Ir2RhAl3 in Cmmm (-1% biaxial strain in the (001) plane) was studied in TPSS (remark: doubtful: the average over energy may be far from the value at the Fermi level itself, and can even change the other way), where its density of states within about 0.2 eV of the Fermi level equals 0.294 states/eV per atom.
MgIrCu2 in P4/mmm was studied in TM, where its density of states within about 0.2 eV of the Fermi level equals 0.525 states/eV per atom and its mean Fermi velocity equals 5.121 10⁵ m/s.
Within mBEEF, TiV₃C₂ in P3m1 is found to have a density of states within about 0.2 eV of the Fermi level of 0.666 states/eV per atom.
Within DFT-HSE06, MgYZn₄ in P6/mmm is found to have a density of states within about 0.2 eV of the Fermi level of 0.371 states/eV per atom.
BaIrO₂ in Cmcm was studied in DFT (LDA), where its density of states within about 0.2 eV of the Fermi level equals 0.410 states/eV per atom.
Within HISS, LaLuS2 in P4/mmm is found to have a density of states within about 0.2 eV of the Fermi level of 0.416 states/eV per atom, a mean Fermi velocity of 8.707 10⁵ m/s, a shear modulus (Hill average) of 44.35 GPa, a Young's modulus (Hill average) of 115.6 GPa, an elastic constant C11 of 156.2 GPa and an elastic constant C12 of 110.2 GPa.
Within DFT-HSE06, La₄Au₃Zn in P4/mmm (P = 8 GPa) is found to have a density of states within about 0.2 eV of the Fermi level of 0.637 states/eV per atom.
ScHf2Pt3 in P4/mmm was studied in AM05, where its density of states within about 0.2 eV of the Fermi level equals 0.800 states/eV per atom.
Within WC, FeGa₂Si in P6₃/mmc (biaxially strained by -1.2% in the (0001) plane) is found to have a density of states within about 0.2 eV of the Fermi level of 0.417 states/eV per atom, an energy relative to the unstrained cell of 4.426 meV/atom and a mean in-plane stress, positive in tension of -4.336 GPa.
Within DFT (LDA), cubic V₃Si (-1% strain applied along the [110] axis) is found to have a density of states within about 0.2 eV of the Fermi level of 1.411 states/eV per atom, an energy relative to the unstrained cell of -0.835 meV/atom and a uniaxial stress, positive in tension of -0.699 GPa.
Within DFT-PBEsol, LaPd in Cmcm is found to have a density of states within about 0.2 eV of the Fermi level of 0.757 states/eV per atom and a mean Fermi velocity of 4.917 10⁵ m/s.
Ni3AuSn2 in P6/mmm was studied in HISS, where its density of states within about 0.2 eV of the Fermi level equals 0.393 states/eV per atom.
Within DFT-PBEsol, WRu₂Ir in Ama2 is found to have a density of states within about 0.2 eV of the Fermi level of 0.652 states/eV per atom, a shear modulus (Hill average) of 213.1 GPa, a Young's modulus (Hill average) of 533.6 GPa, a Poisson's ratio (Hill average) of 0.252, a longitudinal speed of sound in a polycrystal of 6.122 km/s and a transverse speed of sound in a polycrystal of 3.523 km/s.
Within r2SCAN+rVV10, ZrTe2 in R-3m (+1% biaxial strain in the (0001) plane) is found to have a density of states within about 0.2 eV of the Fermi level of 0.185 states/eV per atom, a mean Fermi velocity of 3.912 10⁵ m/s, an energy relative to the unstrained cell of 1.727 meV/atom and a mean in-plane stress, positive in tension of 0.863 GPa.
LaRuSn3 in I4mm was studied in DFT-HSE06, where its density of states within about 0.2 eV of the Fermi level equals 0.329 states/eV per atom.
Within SCAN, Heusler ZrAu₂In is found to have a density of states within about 0.2 eV of the Fermi level of 0.314 states/eV per atom.
PdNiIn₂ in P4/mmm was studied in DFT-r2SCAN, where its density of states within about 0.2 eV of the Fermi level equals 0.357 states/eV per atom, its mean Fermi velocity equals 8.637 10⁵ m/s, its Drude plasma energy (mean over directions) equals 7.188 eV, its Drude plasma energy (in the basal plane) equals 7.299 eV, its Drude plasma energy (along c) equals 6.962 eV and its resistivity times mean free path, ρλ (mean over directions) equals 8.945 10⁻¹⁶ Ω m².
Within HISS, Nb₃Fe in Fm-3m (with the lattice vectors of Nb₃Ru) is found to have a density of states within about 0.2 eV of the Fermi level of 0.589 states/eV per atom, a spin polarisation near the Fermi level of -38.40 % and a largest spin moment on one atom of 3.116 μB.
Within AM05, Ag2LaPtGa in I4mm (on the lattice of Mg2LaPtGa) is found to have a density of states within about 0.2 eV of the Fermi level of 0.422 states/eV per atom.
Within r2SCAN+rVV10, VPd2Al in Fm-3m (on the lattice of VNi2Al) is found to have a density of states within about 0.2 eV of the Fermi level of 0.722 states/eV per atom, a mean Fermi velocity of 3.547 10⁵ m/s, a spin polarisation near the Fermi level of 40.21 % and a largest spin moment on one atom of 1.711 μB.
NbTaW2Si2 in Fmm2 was studied in DFT-r2SCAN, where its density of states within about 0.2 eV of the Fermi level equals 0.699 states/eV per atom.
HfTe₄ in P4/mcc was studied in HSEsol, where its density of states within about 0.2 eV of the Fermi level equals 0.114 states/eV per atom.
Zr2Nb4C3 in P-3m1 (on the lattice of Ti2Nb4C3) was studied in DFT-r2SCAN, where its density of states within about 0.2 eV of the Fermi level equals 0.643 states/eV per atom.
Within DFT-PBEsol, NiSi₂ in Fm-3m (sheared by +4.5% between the [110] and [001] axes) is found to have a density of states within about 0.2 eV of the Fermi level of 0.308 states/eV per atom, a mean Fermi velocity of 6.287 10⁵ m/s, an energy relative to the unstrained cell of 6.379 meV/atom and a shear stress of 3.592 GPa.
Zn2Cu in P4/nmm (-3.6% biaxial strain in the (001) plane, other dimensions held) was studied in TPSS, where its density of states within about 0.2 eV of the Fermi level equals 0.207 states/eV per atom.
ZrIn₃ in I4/mmm (biaxially strained by -1.2% in the (001) plane) was studied in MS-PBEl, where its density of states within about 0.2 eV of the Fermi level equals 0.320 states/eV per atom, its mean Fermi velocity equals 7.008 10⁵ m/s, its energy relative to the unstrained cell equals 4.286 meV/atom and its mean in-plane stress, positive in tension equals -2.572 GPa.
Within DFT-PBEsol, NbSi₂C₃ in I-4m2 is found to have a density of states within about 0.2 eV of the Fermi level of 0.448 states/eV per atom, a shear modulus (Hill average) of 77.57 GPa, a Young's modulus (Hill average) of 206.8 GPa, an elastic constant C11 of 384.3 GPa, an elastic constant C12 of 73.00 GPa and an elastic constant C13 of 157.0 GPa.
Ta₂MoLi in P4/mmm was studied in DFT (LDA), where its density of states within about 0.2 eV of the Fermi level equals 0.771 states/eV per atom and its mean Fermi velocity equals 3.876 10⁵ m/s.
BaRh2Cu3 in P6/mmm was studied in MVS, where its density of states within about 0.2 eV of the Fermi level equals 0.710 states/eV per atom.
Within OFR2, ZrAgInSn in Pmmm is found to have a density of states within about 0.2 eV of the Fermi level of 0.360 states/eV per atom and a mean Fermi velocity of 6.247 10⁵ m/s.
Within vdW-DF3-opt1, Y₂GaTe in R-3m is found to have a density of states within about 0.2 eV of the Fermi level of 0.435 states/eV per atom and a mean Fermi velocity of 5.009 10⁵ m/s.
PdLiIn2 in Fm-3m was studied in HISS+SOC, where its density of states within about 0.2 eV of the Fermi level equals 0.201 states/eV per atom and its mean Fermi velocity equals 13.28 10⁵ m/s.